First-principles data

PBEsol on r2SCAN+rVV10 geometries gives an isolated slab with 6 metal-atom layers built from bulk P42/nmc Hf0.5Zr0.5O2 in the (001) orientation (bare 1×2 slab, Hf and Zr on alternating cation planes, indices based on a 3.6 × 3.6 × 5.2 Å unit cell) (remark: not checked against measurements) an energy of the crystal that it was cut from relative to the bulk monoclinic (P21/c) phase of 106.7 meV per cation. r2SCAN on r2SCAN+rVV10 geometries predicts that a Pca2_1 ZrO2 (001) slab in vacuum (4 cation layers) (uncapped film with its in-plane lattice relaxed, polar direction c, areas of the unrelaxed cut, sides named by that cut's polarization) (remark: not checked against measurements) has an energy of the crystal that it was cut from relative to the bulk monoclinic (P21/c) phase of 50.0 meV per cation.